Calculated properties

We ran a mean-field microkinetic model on RPBE//rev-vdW-DF2 (worse than guessing on published processes) on thermal ALD of Ni on Ni(111) from Ni(Me-amd)2, then chd (doses: 10 Pa for 2 s then 100 Pa for 10 s, with 5 s purges, Me-amd: N,N'-dimethylacetamidinate, chd: 1,3-cyclohexadiene) (remark: this model missed its lab check; the model has no sink for the precursor's carbon, so any that stays limits growth; no growth of Ni; that may be false, as this functional puts deposition too far uphill) and found that its net Ni GPC at 100 °C is 0.00 atoms/nm², its net Ni GPC at 200 °C is 0.00 atoms/nm², its net Ni GPC at 300 °C is 0.00 atoms/nm² and its net Ni GPC at 400 °C is 0.00 atoms/nm².
We ran a mean-field microkinetic model on RPBE//rev-vdW-DF2 (worse than guessing on published processes) on thermal ALD of NiSi on Ni/Si-terminated NiSi(111) from NiCp(NO), then SiCl4, then H2 (doses: 10 Pa for 2 s then 100 Pa for 10 s then 100 Pa for 10 s, with 5 s purges) (remark: this model missed its lab check; the model has no sink for the precursor's carbon, so any that stays limits growth; saturation is unsure, as dense layers rebuild the surface; no growth of NiSi, with solid SiO2 favoured; that may be false, as this functional puts deposition too far uphill) and found that its net Ni GPC at 100 °C is 0.0080 atoms/nm² and its net Si GPC at 100 °C is 0.00 atoms/nm².